DFT results

Calculations on rhombohedral ordered K₀.₅Na₀.₅F (space group R-3m, rhombohedral) with r2SCAN shifted to the HSE06 gap yield a static refractive index n(0) of 1.38, an electronic part of the relative permittivity (ε_el) of 1.89, a real part of the complex refractive index at 589 nm of 1.38, a birefringence in the long-wavelength limit of 0.001, a birefringence at 589 nm of 0.001 and a V_d of 100.

With DFT-r2SCAN, we obtain for Sr2InGa (space group P4/mmm) a bulk modulus K of 28 GPa.

With DFT-r2SCAN, we obtain for tetragonal YAl₂Ge (yttrium aluminum germanide) (space group P4/mmm, tetragonal) an EFG tensor eigenvalue V_zz for Y of 2.01 ×10²¹ V/m², an yttrium electric field gradient (EFG) asymmetry parameter of 0.00, an EFG tensor eigenvalue V_zz for Al of -1.76 ×10²¹ V/m², an aluminum electric field gradient (EFG) asymmetry parameter of 0.76, a magnitude of the Al quadrupole coupling constant of 6.25 MHz and a frequency of the uppermost Al NQR line of 1.72 MHz.

With r2SCAN+U, we obtain for rhombohedral Ni₂ScTaO₆ (nickel scandium tantalum oxide) (space group R3, rhombohedral) a shear modulus G of 83.9 GPa, a Young's modulus of elasticity of 220 GPa, a Poisson's coefficient ν of 0.31, a theoretical density of 6.72 g cm⁻³, a bulk modulus of 192 GPa and a universal anisotropy index (5G_V/G_R + K_V/K_R − 6) of 0.04.